At the BEEF-vdW level, tetragonal VCrRu2 (space group P4/mmm, #123) shows a density of states within about 0.4 eV of the Fermi level of 1.240 states/eV per atom, a spin polarisation near the Fermi level of 50.61 %, a highest zone-centre vibration of the computed cell of 259.3 cm⁻¹ and a largest spin moment on one atom of 2.329 μB.
At the DFT (LDA) level, rhombohedral Si5C3 (space group R3m, #160) (-2% axial strain in the [0001] direction) shows a density of states within about 0.2 eV of the Fermi level of 0.152 states/eV per atom.